DFT results

At the r²SCAN level, Co₃ZrHfScSi₃ (space group #33) shows a calculated bandgap of 0.00 eV.
According to DD-r²SCANH, Al₂BeSi₃₄C₃₆ (space group #8) has a calculated bandgap of 3.09 eV.
According to HSE06, sodium dititanate (Na₂Ti₂O₅) (space group #12) has a calculated bandgap of 5.09 eV.
At the HSE06 level, Ca₃SiO₆ (space group #15) shows a calculated bandgap of 5.84 eV.
At the G0W0 with spin-orbit coupling level, AlZn₂AgTe₄ (space group #111) shows a calculated bandgap of 1.71 eV.
At the r²SCAN level, Eu₆ClF₁₃ (space group #143) shows a calculated bandgap of 0.00 eV.
At the HSE06 level, ordered ZnGa₁.₅Al₀.₅O₄ (space group #166) shows a calculated bandgap of 4.70 eV.
At the HSE06 level, α-germanium telluride (space group #160) shows a calculated bandgap of 0.78 eV. Measurements on it find an optical gap of 0.8 eV (crystalline, approximate absorption edge, probably Burstein-shifted above the true gap).